[rMS-RPBEl] SnPb3C2Ge2 (Pmm2): near-Fermi-level density of states (DOS, window half-width ≈ 0.2 eV) = 0.268 states/eV per atom
[HSE06] YScIn2N4 (I4/mmm), at 4 gigapascals: calculated band gap E_g = 1.1 eV
[PBEsol] Rb2PbAs2 (Ibam): hole effective mass (harmonic mean over directions) = 1.115 m_e, G_Hill = 5.73 GPa, Young's modulus (Voigt–Reuss–Hill average) = 15.52 GPa, max. Γ phonon freq. (computed cell) = 191.1 cm⁻¹, Poisson's ratio ν_H in the Hill approximation = 0.355, longitudinal sound velocity v_l (polycrystalline) = 2.330 km/s
[MS1] barium (Cmcm): near-Fermi-level density of states (DOS, window half-width ≈ 0.2 eV) = 1.261 states/eV per atom, mean magnitude of the group velocity on the Fermi surface = 2.913 10⁵ m/s
[HSE03] MoAu (Pmmn), on the lattice of TaAu (remark: doubtful): mean magnitude of the group velocity on the Fermi surface = 4.207 10⁵ m/s
[r2SCAN] Zr2SeS (Imma) (remark: without LO-TO splitting): highest optical phonon frequency at Γ = 289 cm⁻¹
[r2SCAN] AuPt2Sn (P4/mmm) (remark: without LO-TO splitting): highest optical phonon frequency at Γ = 154 cm⁻¹
[PBEsol] BePb2SnTe4 (P2/m): bulk modulus K = 49 GPa
[HSE06] MgYIr2Ga2 (P-3m1), -1% (0001) biaxial strain (remark: without LO-TO splitting): highest optical phonon frequency at Γ = 325 cm⁻¹
[PET-OMAD-S (machine-learned potential)] RbAgS (P63/mmc): elastic stiffness c44 = 16.01 GPa, Poisson's ratio ν_H in the Hill approximation = 0.266, longitudinal sound velocity v_l (polycrystalline) = 3.617 km/s, shear sound speed (polycrystalline) = 2.044 km/s, elastic-constant Debye temperature T_D = 228.3 K
[HSE06] LiLaScCd (F-43m): calculated band gap E_g = 0.0 eV
[PBEsol] Zn2Cu (P4/nmm), -3.6% (001) biaxial strain: atomic volume = 13 A^3/atom
[LDA] CuAuMnGeSe4 (I-4): net spin moment = 0.6 μB per atom
[r2SCAN] CdZn2Te3 (P31m): wavenumber of the lowest-lying optical phonon at the Brillouin zone centre (negative if imaginary) = 36.64 cm⁻¹, direction-averaged lattice contribution to the thermal conductivity at 300 K = 5.718 W m-1 K-1, phonon thermal conductivity perpendicular to the c-axis at 300 K = 5.694 W m-1 K-1, lattice thermal conductivity κ_L along c at 300 K = 5.766 W m-1 K-1, direction-averaged lattice contribution to the thermal conductivity at 300 K with every element isotopically pure = 5.839 W m-1 K-1
[SevenNet-l3i5 (machine-learned potential)] Sr3CaS4 (Cmmm): atomic volume = 27 A^3/atom
[DD-PBE0] Fr2Li3I2Br3 (C2/m): calculated band gap E_g = 6.3 eV